Calculated properties

Within DLPNO-CCSD(T)/CBS//B3LYP-D4 plus ωB97M-V/SMD solvation with no outer waters, the aqueous equilibrium [MoO3(OH)]⁻ + C2H2O4 ⇌ [MoO2(C2O4)(OH)(H2O)]⁻ (ligand, in any protonation state: oxalate) (remark: not checked against measurements, and ωB97M-V/SMD's mean absolute error on binding constants is 8.1 log units) is found to have a log10 of the equilibrium constant at 25 °C of 7.2. the aqueous equilibrium [MoO(O2)2(OH)]⁻ + H2O2 ⇌ [MoO(HO2)(O2)2(H2O)]⁻ (ligand, in any protonation state: peroxide) was studied in ωB97M-V/SMD//B3LYP-D4 with no outer waters (remark: not checked against measurements, and ωB97M-V/SMD's mean absolute error on binding constants is 8.1 log units), where its log10 of the equilibrium constant at 25 °C equals -1.2 and its standard Gibbs energy of reaction at 25 °C equals 6.7 kJ/mol. Within ωB97M-V/C-PCM//B3LYP-D4 with no outer waters and a literature proton hydration energy, the aqueous equilibrium [SnCl3(OH)3]²⁻ + Cl⁻ + H⁺ ⇌ [SnCl4(OH)2]²⁻ + H2O (remark: not checked against measurements, and ωB97M-V/SMD's mean absolute error on binding constants is 8.1 log units) is found to have a log10 of the equilibrium constant at 25 °C of 6.5. the aqueous equilibrium [VO2(H2O)4]⁺ + C3H4O4 ⇌ [VO2(C3H4O4)(H2O)3]⁺ + H2O (ligand, in any protonation state: malonate) was studied in r2SCAN-D4/SMD//B3LYP-D4 with no outer waters (remark: not checked against measurements, and ωB97M-V/SMD's mean absolute error on binding constants is 8.1 log units), where its log10 of the equilibrium constant at 25 °C equals -0.3.